First-principles data

BEEF-vdW predicts that ScAgS2 (P-3m1) has a mean atomic volume of 19.9 Å³ per atom.

DFT (PBEsol) gives PbZnCu2Se4 (#82) (at 4 GPa) a mean atomic volume of 22.1 Å³ per atom.

r2SCAN meta-GGA predicts that Zr2S (Cmcm) has a mean atomic volume of 20.4 Å³ per atom.

DFT (PBEsol) predicts that SnRbAs (#160) has a mean atomic volume of 33.0 Å³ per atom.